Computed values

| compound | symmetry | case | theory | remark | result |
|---|---|---|---|---|---|
| Ga₂O₃ (amorphous) | - | Ga atom (bonded to 4 O; 3.34 Å from the defect) at an O vacancy holding two H (charge 0; as two H on metals; the missing O was bonded to 3 Ga; nearest metals Ga at 1.6 Å, Ga at 2.0 Å, Ga at 2.1 Å, Ga at 3.0 Å and Ga at 3.6 Å) | LAK on r²SCAN geometries | such values missed their lab check; a learned potential made the glass | ⁷¹Ga quadrupole coupling constant (C_Q) -20.1 MHz |
| a-InGaZnO (In:Ga:Zn = 1:2:1) | - | O atom (bonded to 1 In and 2 Ga; 2.58 Å from the defect) at an O vacancy with one H 2.3 Å away (charge -1; as H on metal; the missing O was bonded to 1 In, 2 Ga and 1 Zn; the metals nearest to the vacant site are Ga at 1.6 Å, In at 1.7 Å, Ga at 2.5 Å, Zn at 2.6 Å and In at 3.7 Å) | r2SCAN | such values missed their lab check; a learned potential made the glass; metals trap two of the electrons, and in HSE06 such forms are almost never as stable as charge +1 | nuclear quadrupole coupling constant C_Q of ¹⁷O 5.59 MHz; asymmetry ηQ of the quadrupole coupling tensor 0.46 |
| (111) face of bare silver | - | ordered monolayer of the sulfonic acid C18H38O3S (R-SO3H → RSO3* + ½ H2, R = octadecyl) | optB88-vdW on rev-vdW-DF2 geometries | this kind of calculation missed its lab check | grafting density giving the lowest per-molecule energy (of 3.47, 3.97 and 4.63) 4.63 molecules/nm² |
| OsAl | Pm-3m | Li migration by the vacancy mechanism, on Al's site, paired with a vacancy of Al, rich limits set by the pure elements or spontaneous vacancies, ignoring other compounds | optB86b-vdW on r²SCAN geometries | the same calculation in r2SCAN missed its lab check; a lower, disordered structure isn't counted; a lower path may be missing; diffusion in real samples may be far faster | Q with thermal equilibrium vacancies (Os-rich limit) 5.15 eV; Q with thermal equilibrium vacancies (Al-rich limit) 5.88 eV |